Calculated properties

## Os2TiAl in Fm-3m, (211) surface
r2SCAN results
surface energy: 3.1 J/m²

## IrBO3 in P63/m
Boltzmann equation in r2SCAN results
share of the lattice thermal conductivity that is tunnelling between modes at 300 K by the Boltzmann equation in r2SCAN: 0.46 %
ratio of the best direction's lattice thermal conductivity to the worst's at 300 K by the Boltzmann equation in r2SCAN: 3.92
lattice thermal conductivity in r2SCAN at 300 K in the worst direction: 18.2 W/(m K)
mean width of the phonons, as a share of their frequency, at 300 K by the Boltzmann equation in r2SCAN: 0.71 %
mean lattice thermal conductivity at 300 K by the Boltzmann equation in r2SCAN: 35.98 W/(m K)

## orthorhombic Mg2Ti3O8 in Pmn2_1, no. 31
r2SCANh results
remark: without LO-TO splitting
highest zone-center phonon: 761 cm⁻¹

## triclinic Sr2Br3F13 in P-1, no. 2, (-111) facet
r2SCAN results
surface energy: 0.2 J/m²